DFT results

Calculations on YScMg4 [Immm] with r²SCAN yield a V/N of 24.9 Å³ per atom.
With r²SCAN+U, we obtain for Ra2ZnPuO6 [Immm] a V/N of 15.3 Å³ per atom.